First-principles data

According to r²SCAN, Os3Pd4 in C2/m has a formation energy of 0.21 eV/atom. At the PET-MAD-S 1.6 (machine-learned potential) level, Ag2SnSiTe4 in Ama2, no. 40 shows a formation energy of -0.03 eV/atom.